formula & space group & system & functional & result \\
\hline
Fe1 Mn1 Si4 & P4/mmm, No. 123 & - & GGA-PBEsol & DOS within ~0.4 eV of E$_F$ 0.541 states/eV per atom; spin polarisation near the Fermi level -8.48 %; largest local magnetic moment (spin contribution) 0.247 μB \\
Ni3V2O8 & P-1 & - & GGA-PBEsol & ΔE$_f$ -1.6 eV per atom \\
Ag1 Cu3 In1 & Cm, No. 8 & - & r2SCAN+D4 & cell volume per atom 14 Å^3/atom \\
Zr3Ti3CoSe2 & P-62m & - & GGA-PBEsol & ΔE$_f$ -0.8 eV per atom \\
N1 Ti2 & P-3m1, No. 164 & - & HSEsol & calculated E$_{gap}$ 0.0 eV \\
Bi1 Lu2 O6 Sc1 & R3, No. 146 & - & DSH & calculated minimum direct band gap 4.834 eV \\
At3 Ca4 P3 Sr2 & C2/m, No. 12 & - & r²SCAN & relative permittivity ε$_r$ (electronic contribution, averaged over directions) 5.599; static refractive index n(0) averaged over directions 2.366 \\
Mg4 O7 Zn3 & I4/mmm, No. 139 & under biaxial strain of -3% in the (001) plane & GGA-PBEsol & cell volume per atom 9 Å^3/atom \\